Calculated properties

With HSE06-D3(BJ) on r²SCAN+rVV10 geometries, we obtain for a stack of two α-In2Se3-type In2S3 quintuple layers in the AcBbA BcCaB configuration with their tetrahedrally coordinated sides toward the van der Waals gap (anion sites in capitals, lowest plane first, at a biaxial strain of +4%) (remark: not checked against measurements) an electrostatic potential difference (vacuum above minus vacuum below) of 73.3 mV.